{"compound": "bilayer of BiTeCl (Te-Bi-Cl from the bottom) midway between AbC AbC and AbC BcA stacking", "system": "site order: bottom to top, uppercase = anion", "method": "rev-vdW-DF2", "remark": "not checked against measurements; sensitive to the choice of valence shells", "energy relative to AbC AbC stacking [meV per unit cell]": 24.62, "interlayer spacing between the facing atomic planes [Å]": 3.156}
{"compound": "(110)-oriented tungsten with 1.2 × 10¹⁴ oxygen atoms/cm² added to its bare surface", "system": "recoil ejection of W from the surface, one trajectory following a 11.45 eV push of W directly away from the surface along its normal, 10 W-W and 1 W-O bonds holding it, 1.16 Å beneath the uppermost atom, 0.85 nm² cell at 0 K", "method": "r²SCAN molecular dynamics", "rise of the W (at 15.86 fs) [Å]": 0.54, "rise of the W (at 33.25 fs) [Å]": 1.07, "rise of the W (at 51.25 fs) [Å]": 1.57, "rise of the W (at 69.25 fs) [Å]": 2.02, "rise of the W (at 93.25 fs) [Å]": 2.53, "rise of the W (at 120.25 fs) [Å]": 3.01}
{"compound": "m-Hf₀.₅Zr₀.₅O₂ (001) slab in vacuum (P21/c, 6 cation layers)", "system": "Hf and Zr planes in alternation, 2×1 cell, bare slab, 1 Mg substituted for Hf and 1 O vacancy per 53 Å² cell, dopants in the next-to-surface cation layer of the pre-doping lower-vacuum-level face", "method": "PBEsol on r²SCAN+rVV10 geometries", "remark": "not checked against measurements", "solution energy (taking up rock-salt MgO and giving off monoclinic HfO2) [eV per Mg]": 0.720, "change on doping in the vacuum-level step (face with the higher vacuum level before doping minus face with the lower vacuum level before doping) [eV]": -0.42}
{"compound": "a-SiO₂ surface at a coverage of 4.1 OH/nm²", "system": "band of the skeletal bend at N bonded to two C and Hf (mixed with the skeletal bend at Hf bonded to N and four O; one mode per cell) at the reacting site after the step O-H* + (O)2Hf(NEtMe)2* → (O)3Hf(NEtMe)* + HNEtMe (earlier: Hf(NEtMe)4 binds at O-H and loses NEtMe as HNEtMe, then the grafted group loses NEtMe as HNEtMe to another O-H), slab model with a cell area of 1.5 nm²", "method": "r²SCAN+rVV10", "remark": "not checked against measurements; one small patch, and a learned potential made the glass; the product may have lower forms", "infrared intensity (per cell, field normal to the surface) [km/mol]": 1.0}
{"compound": "zinc-blende GaP", "system": "interstitial As atom (Asᵢ)", "method": "r²SCAN", "remark": "the guest may have taken a host atom's site", "Bader charge of the As atom (defect charge 0) [e]": -0.74, "Bader charge of the As atom (defect charge -1) [e]": -0.76}
{"compound": "β-Si₃N₄(10-10) carrying NH₂ at 4.5 per nm² and NH at 4.5 per nm², with 4.5 NH₂ per nm² converted to Br", "system": "in-plane supercell area: 1.32 nm2", "method": "r²SCAN+rVV10", "remark": "from a provisional projection", "mean Br-Si ICOHP (added Br bonded to 1 Si) [eV]": -6.32, "mean Br-Si bond order ICOBI (added Br bonded to 1 Si)": 0.85}
{"compound": "monoclinic ZrO₂", "space_group": "P2₁/c, #14", "system": "Sc-Ge pair (Sc_Zr–Ge_Zr), charge 0, spin 1/2, about C1 symmetry, nucleus: Ge with 6 O at 1.86 to 2.02 Å, part of the defect, 1.86 Å from the atom with the most spin", "method": "r²SCAN on HSE06 geometries", "remark": "a lower, rearranged state exists; the isotropic part lacks core polarization", "isotropic ⁷³Ge hyperfine coupling a [MHz]": 7.70, "axial ⁷³Ge hyperfine coupling b (A∥ = a + 2b) [MHz]": 0.25}
{"compound": "wurtzite AlN", "space_group": "P63mc", "system": "Pt on Al's site, charge -2, spin 1/2, about C1 symmetry, nucleus: N with 3 Al at 1.80 to 1.84 Å and 1 Pt at 2.06 Å, 2.06 Å from the atom with the most spin", "method": "r²SCAN on HSE06 geometries", "quadrupole coupling eQVzz/h of ¹⁴N [MHz]": 1.77, "net spin on the atom (in its Voronoi cell) [electrons]": 0.068}
{"compound": "pristine GaAs (110) facet", "system": "surface Ga atom (bonded to 3 As, and to I of the adsorbate; 0.2 Å below the adsorbate-free surface's top heavy atom) beside reacted SiH2I2 (split into H2ISi (on As) and I (on Ga)), areal coverage of 0.74 per square nanometer", "method": "r²SCAN on r²SCAN+rVV10 geometries", "remark": "other products may be lower", "Bader charge of Ga (ground state) [e]": 0.79, "Bader charge of Ga (with the core hole, counting its charge) [e]": 0.74}
{"compound": "gas-phase ligand exchange SiHCl₃ + Si(CH₃)₃(N(CH₃)₂) → SiCl₃N(CH₃)₂ + SiH(CH₃)₃", "method": "ωB97X-D3(BJ)", "Si-H distance (reacting bond in the first reactant) [Å]": 1.47, "Si-H Mayer bond order (reacting bond in the first reactant)": 0.94, "Hirshfeld charge on the Si in the first reactant [e]": 0.35, "Si-N distance (reacting bond in the second reactant) [Å]": 1.74, "Si-N Mayer bond order (reacting bond in the second reactant)": 1.07, "Hirshfeld charge on the Si in the second reactant [e]": 0.41}
{"compound": "Ga₂O₃ in the amorphous state", "system": "O atom (bonded to 3 Ga; 3.24 Å from the defect) at an O vacancy (charge 0; the missing O was bonded to 3 Ga; nearest metals Ga at 1.4 Å, Ga at 1.5 Å, Ga at 2.3 Å, Ga at 3.3 Å and Ga at 3.3 Å)", "method": "r²SCAN", "remark": "such values missed their lab check; a learned potential made the glass", "quadrupole coupling C_Q of ¹⁷O [MHz]": 5.39, "field-gradient asymmetry η": 0.62}
{"compound": "Ge(001)-(2×1):H surface, apart from the reacting sites", "system": "reaction I* + H* → HI(g) (recombinative desorption) at the two atoms of one dimer (Ge-I and Sn-H), 2.56 nm² simulation cell", "method": "RPBE//r²SCAN+rVV10", "remark": "r2SCAN+rVV10 missed its lab check on barriers", "activation barrier [eV]": 1.26, "reverse barrier (from the adsorbed products) [eV]": 0.01, "overall barrier (largest rise from any state to a later one, desorption included) [eV]": 1.28}
{"compound": "the aqueous cleavage of the Si-Si bond of Si(SiH3)F2-SiH3 (a cluster model of silicon) by HF2⁻", "system": "6 further explicit waters, etchant at 1 mol/L, associative path", "method": "ωB97M-V/SMD//B3LYP-D4", "remark": "this method missed its lab check", "Gibbs energy of the product complex relative to the separated reactants (25 °C) [kJ/mol]": -134.9}
{"compound": "the reaction SiHCl3* → SiCl3* + H* on Si-terminated Mo3Si(110) precovered with 8.9 C per nm²", "system": "1.35 nm² cell", "method": "harmonic transition-state theory on rev-vdW-DF2", "remark": "this method missed its lab check on clean surfaces' barriers; the surface itself rearranges; may include a further rebuilding of the surface; any barrier to entering the layer is left out", "log10 of the reaction probability per collision from the gas (300 °C, if the layer doesn't block it)": -4.6}
{"compound": "formation of InF(OH)(OOH)(H₂O) and In(OH)₂(NH₂)(H₂O) from H₂O₂ and In(OH)₂(NHInF(OH)(H₂O))(H₂O) in aqueous solution", "system": "in pure water, 1 M undissociated molecules, continuum solvation only", "method": "ωB97M-V/C-PCM//B3LYP-D4", "remark": "checked against only a few measurements", "Gibbs energy of reaction at 25 °C [kJ/mol]": 24.3}
{"compound": "hexagonal La2O3", "space_group": "P-3m1", "system": "Al on La's site next to N on O's site, charge 0, spin 1/2, on the O site with 6 La at a mean 2.73 Å, about Cs symmetry, nucleus: La with 6 O at 2.38 to 2.75 Å and 1 N at 2.70 Å, 2.7 Å from the atom with the most spin, mean of 2 alike", "method": "r²SCAN on HSE06 geometries", "remark": "this charge is never the stable one", "net spin on the atom (in its Voronoi cell) [electrons]": -0.003}
{"compound": "Mo", "space_group": "Im-3m, #229", "system": "defect pair of copper and off-center fluorine, each replacing one molybdenum atom,, 108-site cell, d_pair = 2.38 Å, site-to-site distance 3.15 Å, no host neighbors in common, CN(F–Mo) = 4", "method": "r²SCAN", "change in the relaxation volume on pairing [Å³]": -0.1, "largest displacement of a host atom [Å]": 0.05, "Bader charge of Cu [e]": -0.35, "shortest Cu-Mo distance [Å]": 2.61, "displacement of Cu off the lattice site [Å]": 0.30, "Bader charge of F [e]": -0.80}
{"compound": "wurtzite-phase ZnO(0001) ALD starting surface with 5.6 bridging hydroxyls (OH) per nm²", "system": "reaction O-InEt2* + H2O → O-InEt(OH)* + C2H6 (co-reactant's ligand exchange; following O-H* + InEt3 → O-InEt2* + C2H6; the grafted In is bonded to one O and one OH of the surface), 1.08 nm² simulation cell", "method": "r²SCAN+rVV10", "remark": "not checked against measurements; the polar slab has an unscreened field", "adsorption energy before reaction (negative if bound) [eV]": -1.43, "reaction energy (from the separated reactants to the separated products) [eV]": -1.02, "reaction energy (from the separated reactants to the separated products, at the best site found) [eV]": -1.13, "reaction energy (from the separated reactants to the adsorbed products, before desorption) [eV]": -1.41, "desorption energy of the gaseous product [eV]": 0.39}
{"compound": "zinc-blende ZnS", "space_group": "F-43m, #216", "system": "Ti atom occupying a Zn lattice site (Ti_Zn), net magnetization 1 μB (q = +1), 2 μB (q = 0)", "method": "HISS", "remark": "such values missed their lab check", "emission width at 0 K (electron capture at charge +1) [eV]": 0.29, "emission width at 0 K (hole capture at charge 0) [eV]": 0.29}
{"compound": "fifth transition state in the aqueous cleavage of the Si-O bond of SiF3-OSi(NH2)3 (a cluster model of silicon oxynitride) by H3PO4", "system": "3 further explicit waters, etchant at 1 mol/L, associative path; at this point: Si-O breaks", "method": "ωB97M-V/SMD//B3LYP-D4", "Si-O Wiberg bond order (bond to the leaving group)": 0.06, "intrinsic atomic orbital charge on the central Si [e]": 2.00, "intrinsic atomic orbital charge on the leaving O [e]": -0.91}
{"compound": "H at the Σ3 (112)[1-10] symmetric tilt grain boundary in fcc Al", "system": "interstitial, 1.28 solute atoms per nm²", "method": "PBEsol + Landauer transport", "remark": "the same calculation in r2SCAN missed its lab check on pure metals' clean boundaries; the solute changed the boundary's structure; may not be converged", "specific resistance added to the clean boundary's [fΩ m²]": 0.008, "specific resistance [fΩ m²]": 0.304, "mean electron reflection probability [%]": 31.2, "Landauer conductance per area [×10¹⁵ S/m²]": 1.027}
{"compound": "a single Ag adatom on Rh(111) under 1.5% of biaxial compression", "method": "transition-state theory on RPBE with PBEsol's prefactor", "remark": "not checked against measurements; only a scale, as the barrier is under 3 kT", "rate per path of hopping in the easiest direction (25 °C) [s⁻¹]": 1.1e+11, "rate per path of hopping in the easiest direction (100 °C) [s⁻¹]": 1.8e+11, "rate per path of hopping in the easiest direction (250 °C) [s⁻¹]": 3.2e+11, "rate per path of hopping in the easiest direction (400 °C) [s⁻¹]": 4.3e+11}
{"compound": "amorphous In-Zn oxide (In:Zn = 1:5)", "system": "O atom (bonded to 2 In and 1 Zn; 2.64 Å from the defect) at interstitial H (charge -1; as H on metal; nearest metals Zn at 1.7 Å, Zn at 1.7 Å, Zn at 2.6 Å, In at 2.6 Å and In at 3.3 Å)", "method": "r²SCAN", "remark": "such values missed their lab check; a learned potential made the glass; usually not the lowest form at this charge; the sign means little, as η is near 1", "quadrupole coupling C_Q of ¹⁷O [MHz]": -4.78, "field-gradient asymmetry η": 0.99}
{"compound": "amorphous In-Ga-Zn oxide (In:Ga:Zn = 3:1:1)", "system": "In atom (bonded to 5 O; to 6 O without the defect; 2.76 Å from the defect) at an O vacancy (charge +2; the missing O was bonded to 4 In; nearest metals In at 2.2 Å, In at 2.4 Å, In at 2.5 Å, In at 2.8 Å and Zn at 3.3 Å)", "method": "r²SCAN", "remark": "such values missed their lab check, which had only other elements; a learned potential made the glass; includes a lasting rearrangement of the glass", "quadrupole coupling C_Q of ¹¹⁵In [MHz]": 307, "field-gradient asymmetry η": 0.48}